{"formula": "hexagonal wurtzite ZnO(0001) hydroxylated to 5.6 bridging OH per nm²", "case": "etch step *Zn + *OH + HI(g) → *Zn-I + H2O(g) (HI turning OH into H2O), supercell cross-section 1.08 nm²", "xc": "rev-vdW-DF2//r²SCAN+rVV10", "remark": "not checked against measurements; a better way to the gas may need less; the polar slab has an unscreened field", "E_des of the gaseous product [eV]": 1.02}
{"formula": "α-AlF3(01-12) with one added AlF3 unit", "case": "ligand transfer F* + CCl4 → Cl* + CFCl3, which hands Cl to the added Al atom (originally bonded to 5 F), 1.92 nm² cell", "xc": "RPBE//r²SCAN+rVV10", "remark": "not checked against measurements; includes a rearrangement after desorption", "energy to desorb the gaseous product [eV]": -1.15}